DFT (r2SCAN) gives orthorhombic BaPbO3 (remark: has imaginary modes) a lowest phonon frequency ω_min (imaginary shown as negative) of -33 1/cm.
r2SCAN+rVV10 and r2SCAN gives TaIrSe4 (Cm) an elastic constant C11 of 39.4 GPa, an elastic constant C12 of 18.6 GPa, an elastic constant C13 of 21.8 GPa, an elastic constant C22 of 162 GPa, an elastic constant C23 of 40.2 GPa and an elastic constant C33 of 148 GPa.